First-principles data

Calculations on trigonal Hg$_2$Cd$_2$S$_3$Se (space group P3m1) with B3PW91 yield a calculated band gap of 0.9 eV.

With GGA-PBE, we obtain for rhombohedral MgBi$_2$TiO$_6$ (space group R$\bar{3}$) a calculated smallest direct gap of 2.522 eV.

With EAM (force field), we obtain for AgMo3 (space group Pm-3m) (remark: without LO-TO splitting) a top optical phonon of 204 cm⁻¹.

With MACE-MPA-0 (machine-learned potential), we obtain for rhombohedral Mg$_2$ZrGeO$_6$ (space group R3) an elastic constant C44 of 79.03 GPa, a Poisson's ratio (Hill average) of 0.271, a longitudinal speed of sound in a polycrystal of 7.344 km/s, a transverse speed of sound in a polycrystal of 4.116 km/s and an elastic Debye temperature of 614.8 K.

With GGA-PBE, we obtain for Cr7Hg4Zn2Al2 (space group Fd-3m) a volume of 17 Å³ per atom.

With GLLB-SC, we obtain for rhombohedral InAlO$_3$ (space group R3c) (+2% biaxial strain in the (0001) plane, other dimensions held) a calculated band gap of 4.4 eV.

Calculations on tetragonal KBaI$_3$ (space group P4/mbm) with GGA-PBEsol (remark: doubtful: it includes the strain energy of another functional's geometry) yield an energy of formation of -1.8 eV per atom.

Calculations on orthorhombic MnIO$_4$ (space group Pnma) with PBE+U yield a lattice constant a of 11.07 Å, a lattice constant b of 6.147 Å and a lattice constant c of 4.896 Å.